rhombohedral LiY2Rh3 in No. 166, (10-11) slab / r²SCAN / specific surface energy: 1.54 J m⁻²
orthorhombic BaIn2Te4 in No. 66, (010) slab / r2SCAN+rVV10 / specific surface energy: 0.43 J m⁻²
CrIr in Pmma, (011) surface, no spin / r²SCAN / specific surface energy: 2.97 J m⁻²
marcasite-type RuP2 in No. 58, (110) slab / r2SCAN+rVV10 / specific surface energy: 2.27 J m⁻²